First-principles data

a free-standing (110) film of 8 cation layers cut from polar orthorhombic (Pca21) HfO2, polar axis c, at -3% biaxial strain, bare / r²SCAN+rVV10 (remark: not checked against measurements; it may have no barrier to the lower form; only metastable) / surface stress along the 4.89 Å cell edge (tensile positive): -3.70 N/m / in-plane surface stress normal to the 4.89 Å lattice vector (positive = tensile): 0.95 N/m / magnitude of the shear component of the surface stress along the 4.89 Å axis: 0.01 N/m